Calculated properties

[DFT-r2SCAN] Y3Cu4Si4 [Immm]: rms displacement along one axis at 298 K (Y) = 0.069 Å, rms displacement along one axis at 298 K (Cu) = 0.092 Å, rms displacement along one axis at 298 K (Si) = 0.074 Å
[DFT-r2SCAN] orthorhombic SrPdIn₂ [Cmcm]: rms displacement along one axis at 298 K (Sr) = 0.110 Å, rms displacement along one axis at 298 K (Pd) = 0.102 Å, rms displacement along one axis at 298 K (In) = 0.105 Å
[DFT-r2SCAN] trigonal Y₂CF₂ [P3̄m1]: rms displacement along one axis at 298 K (Y) = 0.066 Å, rms displacement along one axis at 298 K (C) = 0.075 Å, rms displacement along one axis at 298 K (F) = 0.088 Å
[DFT-r2SCAN] cubic Cu₃B₇O₁₃Br: rms displacement along one axis at 298 K (Cu) = 0.120 Å, rms displacement along one axis at 298 K (B) = 0.065 Å, rms displacement along one axis at 298 K (O) = 0.063 Å, rms displacement along one axis at 298 K (Br) = 0.124 Å
[DFT-r2SCAN] cubic Nd₃Sb₅O₁₂ [I4̄3m]: rms displacement along one axis at 298 K (Nd) = 0.080 Å, rms displacement along one axis at 298 K (Sb) = 0.081 Å, rms displacement along one axis at 298 K (O) = 0.096 Å
[DFT-r2SCAN] Al4GeO8 [C2/m]: rms displacement along one axis at 298 K (Al) = 0.057 Å, rms displacement along one axis at 298 K (Ge) = 0.053 Å, rms displacement along one axis at 298 K (O) = 0.065 Å
[DFT-r2SCAN] breyite (CaSiO3) [P-1]: rms displacement along one axis at 298 K (Ca) = 0.088 Å, rms displacement along one axis at 298 K (Si) = 0.073 Å, rms displacement along one axis at 298 K (O) = 0.090 Å
[DFT-r2SCAN] CaF2-type cobalt disilicide: rms displacement along one axis at 298 K (Co) = 0.064 Å, rms displacement along one axis at 298 K (Si) = 0.068 Å